Computed values

Chevrel-phase Mo3Te4(10-11) by r2SCAN (remark: on (10−11), next to Mo and Te) → r2SCAN energy of H2 fragments coadsorbed on neighboring sites 0.22 eV